Computed values

r²SCAN with HSE06 band edges gives interstitial O in tetragonal In2Ba3O6 (I4/mmm) (in the growth that favours it most) (remark: further charges may be stable) a formation energy at the VBM for charge state 0 of 1.61 eV, a formation energy at the VBM for charge state -1 of 1.88 eV and a formation energy at the VBM for charge state -2 of 2.63 eV. r²SCAN+rVV10 gives a hexagonal In2ZnS4(0001) slab (P-3m1) (S-terminated, with In beneath) an out-of-plane displacement of outer sulfur atoms (positive away from the slab centre) of 0.01 Å. r2SCAN meta-GGA gives a tetragonal Fe4MnB2P(001) slab (I4/mcm) (terminated by a half-occupied layer of P, with 2 Fe beneath) an electron work function of 4.89 eV. r2SCAN meta-GGA gives an orthorhombic Zr2MgO5(100) slab (Cmcm) (Zr2MgO5-terminated, with Zr2MgO5 beneath) a calculated forbidden gap width at the crystal surface of 4.40 eV. r²SCAN+rVV10 gives a monoclinic CaSb2F8(20-1) slab (C2/m) (F-terminated, with F and 2 F beneath, from the bulk band edges) an ionization potential (IP) of 8.01 eV. r²SCAN+rVV10 predicts that orthorhombic PdCaBa (Pmma) has a volume per atom of 34.2 A^3/atom. HSE06 hybrid DFT gives a Sn antisite on the Bi site in trigonal SnBiSbO6 (P-31c) a trap level E_t − E_v (+1/-1) of 1.91 eV and a trap depth E_c − E_t (+1/-1) of 1.53 eV. r²SCAN with HSE06 band edges predicts that O vacancy in cubic Ag2O (Pn-3m) (in equilibrium with the phases into which the crystal would decompose) (remark: further charges may be stable) has a formation energy at the VBM for charge state 0 of 0.34 eV. r2SCAN meta-GGA gives an orthorhombic MnN(001) slab (Pmmn) (Mn-terminated, with N beneath) a tensile surface stress τ averaged over in-plane directions of -0.4 N/m. r²SCAN+rVV10 gives a monoclinic Cs3SbS4·H2O(100) slab (P21/c) (S-terminated, with Cs beneath) an E_surf of 0.26 J/m^2. r2SCAN meta-GGA predicts that a tetragonal ReRbO4(112) slab (I41/a) (O-terminated, with O and O beneath) has an out-of-plane displacement of outer oxygen atoms (positive away from the slab centre) of -0.04 Å. HSE06 on a learned potential's paths gives Zn diffusion via vacancies in chalcopyrite SnZnP2 (ion charge: 2, path: the easiest) an activation barrier for hopping of 1.76 eV. r²SCAN+rVV10 with HSE06 band edges gives interstitial Cs in CsTmS2 (R-3m) (in the growth that favours it most) a formation energy at the VBM for charge state +1 of 1.03 eV and a formation energy at the VBM for charge state 0 of 3.98 eV. r²SCAN+rVV10 with HSE06 band edges gives a Eu dopant on a Na site in hexagonal GaNa3K6Sb4 (P63/mmc) a trap level E_t − E_v (+1/0) of 1.27 eV and a trap depth E_c − E_t (+1/0) of 0.11 eV. HSE06 hybrid DFT predicts that an alpha-SrCN2(011) slab (Pnma) (N-terminated, with SrC beneath, from the bulk band edges) has an EA of 0.51 eV. r2SCAN meta-GGA predicts that the (010) surface of Sc2Se3 (C2/c) (ending in ScSe2 over Sc2Se2, from the bulk band edges) has an ionization potential (IP) of 5.48 eV. r²SCAN+U+rVV10 predicts that a (001)-oriented surface of rokühnite (FeCl2·2H2O) (Cl-terminated, with 2 H beneath, from the bulk band edges) has an EA of 3.53 eV. r2SCAN meta-GGA gives a η-Sn4Au(010) slab (Ccce) (terminated by 2 Sn, with Au beneath) an electron work function of 4.05 eV. r2SCAN meta-GGA predicts that a neutral O-site vacancy in rhombohedral BiLa3O6 (R-3) (site 18f at 0.03 0.22 0.4, O-rich) has a defect formation enthalpy ΔH_f of 4.58 eV. r²SCAN+rVV10 gives an orthorhombic Sn3Te2S(011) slab (Immm) (terminated by a half-occupied layer of S, with Sn beneath) a tensile surface stress τ averaged over in-plane directions of -0.3 N/m. HSE06 hybrid DFT gives interstitial F next to interstitial H in monoclinic ZrO2 (P21/c) (remark: F_i–H_i can rearrange into a lower defect) a metastable trap level E_t − E_v (0/-1) of 5.09 eV, a metastable trap depth E_c − E_t (0/-1) of 0.12 eV, a metastable trap level E_t − E_v (-1/-2) of 3.63 eV and a metastable trap depth E_c − E_t (-1/-2) of 1.58 eV. HSE06 hybrid DFT gives an In dopant on a Cd site in cubic ordered Cd0.75Zn0.25Se (P-43m) a trap level E_t − E_v (+1/0) of 1.68 eV and a trap depth E_c − E_t (+1/0) of 0.02 eV. r2SCAN meta-GGA gives a monoclinic TeO2(001) slab (C2) (terminated by a half-occupied layer of O, with O and Te beneath) a tensile surface stress τ averaged over in-plane directions of 1.1 N/m. r²SCAN with HSE06 band edges gives Ga vacancy in Sr3GaN3 (P63/m) (remark: further charges may be stable) a trap level E_t − E_v (+3/+2) of 0.91 eV and a trap depth E_c − E_t (+3/+2) of 0.51 eV. r2SCAN meta-GGA gives the (110) surface of MgCd4O5 (I-4) (ending in half a plane of O over Cd and O) an E_surf of 1.24 J/m^2. r²SCAN+rVV10 with HSE06 band edges predicts that an O dopant on a Te site in wurtzite CdTe (P63mc) (in the growth that favours it most) has a formation energy at the VBM for charge state 0 of 1.20 eV and a formation energy at the VBM for charge state -1 of 2.91 eV. r²SCAN with HSE06 band edges gives Al on Sn's site in In4Sn3O12 (P1) (site 1a at 0.4 0.69 0.86, in the growth that favours it most) a defect formation energy with E_F halfway between the VBM and CBM of 1.93 eV. HSE06 hybrid DFT gives a Sr dopant on a Na site in tetragonal NaBH4 (P42/nmc) a trap level E_t − E_v (+1/0) of 6.56 eV, a trap depth E_c − E_t (+1/0) of 1.06 eV, a trap level E_t − E_v (0/-1) of 7.22 eV and a trap depth E_c − E_t (0/-1) of 0.39 eV. r2SCAN meta-GGA predicts that a trigonal Sn2Ag2ScY(0001) slab (P3m1) (terminated by a half-occupied layer of Y, with Ag beneath) has an electron work function of 2.26 eV. r2SCAN meta-GGA gives a tetragonal CrTa2B2(110) slab (P4/mbm) (Ta-terminated, with 2 Cr beneath and, on the other side, B-terminated, with Ta2B2 beneath) a mean E_surf of 3.95 J/m^2 and an average tensile surface stress (τ_11 + τ_22)/2 of 3.8 N/m. r²SCAN with HSE06 band edges gives a Li dopant on a Mg site in rhombohedral BaMg3C4O12 (R32) (remark: further charges may be stable) a zero-phonon line (ZPL) for electron capture at q = 0 of 4.85 eV, a relaxation energy E_rel (electron capture, initial charge 0) of 1.50 eV, an average phonon energy ⟨ħω⟩ for electron trapping at a defect of charge 0 of 95 meV, a lower bound on the electron–phonon coupling strength (Huang–Rhys S) for electron capture at defect charge 0 of 15.9, a classical activation energy for non-radiative electron capture by a centre of charge 0 of 1.86 eV and a PL peak position for radiative electron capture by the 0 charge state of 3.34 eV. r²SCAN with HSE06 band edges gives a Ti antisite on the Sc site in trigonal TiScSbO6 (P-31c) a trap level E_t − E_v (+1/0) of 3.48 eV, a trap depth E_c − E_t (+1/0) of 0.95 eV, a trap level E_t − E_v (0/-1) of 3.93 eV and a trap depth E_c − E_t (0/-1) of 0.51 eV.